Calculations on Hf4Ga2CN (#164) with r2SCAN yield an atomic volume of 15.8 Å³ per atom.